First-principles data

At the DFT (r2SCAN) level, ScInGaAlAs4 (Pm) shows a lattice constant a of 7.289 Å, a lattice constant b of 4.137 Å, a lattice constant c of 7.294 Å, a density of 4.511 g/cm³, a mean distance to the nearest neighbour of 2.512 Å and a β of the conventional cell of 111.5 °.
At the DFT (r2SCAN) level, Fe8Pt6CoPd (P-1) (at a pressure of 10 GPa) shows a lattice constant a of 4.445 Å, a lattice constant b of 7.017 Å, a lattice constant c of 7.045 Å, a density of 14.17 g/cm³, a mean distance to the nearest neighbour of 2.492 Å and a shortest distance from Pt to its first shell of neighbours of 2.491 Å.